crystal; system; theory; remark; transition level above valence band of Si (-1/-2) [eV]
O interstitial near the SiO₂/Si(001) interface (model 3); 2.4 Å deep in the amorphous SiO₂ measured from interface #1, number of Si bonds 2 for charge 0 e and 2 for charge -2 e; TASK; "one site in one model; the defect moves or rebonds away from this site; its depth differs with its charge; the same calculation in HSE06 missed its lab check"; 0.52